Calculated properties

Pd₂GeSi (110) [Pmc2₁, No. 26] | r²SCAN | E_surf: 1.05 J/m²
Nb₆O (113) [P4₂/mnm, No. 136] | r²SCAN | E_surf: 1.78 J/m²
PtNiGe₂ (101) [Pmn2₁, No. 31], without spin polarization | r²SCAN | E_surf: 1.13 J/m²
MoTiN₂ (100) [Pmm2, No. 25] | r²SCAN | E_surf: 3.15 J/m²
BeY₂Te₄ (201) [Pnma, No. 62] | r2SCAN+rVV10 (remark: may be polar) | E_surf: 0.60 J/m²
W₈Sr₂₄PN₃₁ (001) [Cm, No. 8] | r²SCAN | E_surf: 0.75 J/m²
CoFe₃Ti₄ (01-18) [R-3m, No. 166] | r²SCAN | E_surf: 2.36 J/m²
Mo₁₅N₁₆ (241) [Cm, No. 8] | r²SCAN | E_surf: 2.32 J/m²
Pa₂Ba₂O₇ (331) [Fd-3m, No. 227] | r²SCAN (remark: may be polar) | E_surf: 1.11 J/m²
Zn₇Hg₇CuGdSe₈S₈ (010) [Cm, No. 8] | r2SCAN+rVV10 | E_surf: 0.47 J/m²
Ga₃Zn₅Th₈Si₁₀ (001) [Amm2, No. 38] | r²SCAN | E_surf: 1.04 J/m²
HgRaTe₂ (112) [I4/mcm, No. 140] | r2SCAN+rVV10 | E_surf: 0.34 J/m²